Simulation summary

trigonal Li₂F in P3̄m1, #164, O_F, 1 in every 9 substituted | PBE | length of lattice vector a 2.900 Å | c-axis length 5.073 Å | average bond length at the dopant site (6 nearest neighbors) 1.887 Å | per-atom volume change ΔV/V0 1.236 %
cubic MnCo₃ in Pm3̄m, #221 | PBEsol | ρ_calc 9.467 g/cm³ | average nearest-neighbor distance ⟨dNN⟩ 2.431 Å | length of lattice vector a 3.438 Å | mean separation ⟨d⟩ between manganese and its 12 closest neighbors 2.431 Å | mean separation ⟨d⟩ between cobalt and its 12 closest neighbors 2.431 Å
AgIO3 in P63, W substituting for I, 25% W | r2SCAN (remark: doubtful) | average bond length at the dopant site (3 nearest neighbors) 1.788 Å
trigonal GaAlNAs (112̄0) in P3m1, #156, d_slab = 7.2 Å | PBE+D3(BJ) | VBM depth below vacuum 5.03 eV